DFT results

* YCu16In7Al8Se16S16 (P1): r2SCANh net magnetization 0.00 μB/atom
* ZrTi2N (Cmmm): r²SCAN net magnetization 0.00 μB/atom
* tetragonal La2CoO4 (I4/mmm, No. 139): r²SCAN net magnetization 0.00 μB/atom
* Cs2NaMoCl6 double perovskite (Fm-3m): r2SCAN+U+rVV10 net magnetization 0.00 μB/atom
* Rb2ZrSe3 (C2/c): r2SCAN+rVV10 net magnetization 0.00 μB/atom
* MoRh16Pt7 (Cm, No. 8): r²SCAN net magnetization 0.00 μB/atom
* CsHf2I9 (P2/c, No. 13): r2SCAN+rVV10 net magnetization 0.00 μB/atom
* Zn4Fe4Rh3SbO16 (C2/m, No. 12): HSE06 net magnetization 0.00 μB/atom
* zinc-blende magnesium telluride: r²SCAN net magnetization 0.00 μB/atom
* Bi2MnSe4 (R-3m): r2SCAN+rVV10 (remark: the magnetic order is undecided) net magnetization 0.71 μB/atom
* Sr3Ni6Sb4P2 (Immm): r²SCAN net magnetization 0.00 μB/atom
* SrAcRh (R-3m, No. 166): rev-vdW-DF2 net magnetization 0.00 μB/atom